DFT results

| Formula | Symmetry | Functional | Remark | Result |
|---|---|---|---|---|
| CrBe₈Ge₃Si₄P₁₆ | I-4 | DFT-HSE06 | - | computed bandgap energy 1.00 eV |
| KAg₃Mn(CN)₆ | P312 | DFT-r2SCAN | - | mass density 2.93 g/cm³; E_compound − E_competing phases 298 meV atom⁻¹; cohesive energy per atom 4.99 eV/atom |
| Fe₃Pt₇ | P4/mmm | DFT-r2SCAN | - | maximum local magnetic moment 3.61 Bohr magnetons; magnetic polarization J 0.00 T; magnitude of the spin polarisation of the Fermi-level density of states 0.00 %; energy advantage of parallel spin alignment over the best alternative arrangement -11 meV per magnetic atom |
| ZrZn₁₆Ge₁₅As₈P₂₄(1-21) slab | P1 | DFT-r2SCAN | may be polar | E_surf 0.95 J m-2 |